Calculated properties

1. amorphous AlN, one Ar atom, at one cell's bottleneck, centred 1.41 Å from the nearest atom of the undisturbed glass, closest contact Ar to Al 2.11 Å, at the transition state: r2SCAN+rVV10 (remark: a learned potential made the glass; bonds of the glass change; one of the path's saddles is unconfirmed, so the barrier may be too low; a lower path may be missing) net charge on the Ar atom by Bader partitioning -0.21 e, largest shift in position of a host atom 1.11 Å, ΔE_strain of the amorphous host 3.23 eV
2. amorphous SiOₓ with x = 1.75 (modelled as Si40O70), one Ar atom, at one cell's lowest site, centred 3.44 Å from the nearest atom of the undisturbed glass, closest contact Ar to O 3.44 Å, at rest: r2SCAN+rVV10 (remark: the glass is a bond-switching model) net charge on the Ar atom by Bader partitioning 0.00 e, largest shift in position of a host atom 0.01 Å, ΔE_strain of the amorphous host 0.00 eV